Calculated properties

Q: What does PET-MAD-S 1.6 (machine-learned potential) give for the neutral point defect Al_{Ti} (3-fold site) in Ti₂MoAlC₂ in No. 186 (48 atoms per supercell, pure elements as reference)?
A: The formation energy is 1.49 eV.

Task: estimate the DFT (LDA) result for a substitutional vanadium impurity at the Se site (site 2 of 2) in γ-gallium selenide (substituted fraction x = 1/14) (remark: doubtful: the moment doesn't fit the electron count, so bands are partly filled on this k-mesh).
Answer: net spin magnetic moment per cell 3.738 μ_B and largest single-site spin moment (m_max) 2.623 μ_B

Task: estimate the DFT-r2SCAN result for a slab cut parallel to the (110) plane of Zr₂MnRh (thickness of about 11 Å, with substitution of the outermost Mn by Fe).
Answer: electronic DOS in a window of about ±0.2 eV centered on the Fermi energy 0.678 states/eV per atom

Task: estimate the DFT-PBEsol result for the (100) surface of PbTe2 in Pnnm (9.2 Å film).
Answer: work function Φ 4.30 eV